Calculated properties

Formula	Symmetry	Method	Remark	Energy of mixing from MgPb4S5 and MgPb4Se5 in the Immm structure [meV/atom]
orthorhombic Pb4MgSe4S	Immm, #71	PBE0	doubtful: it includes the strain energy of another functional's geometry	1.579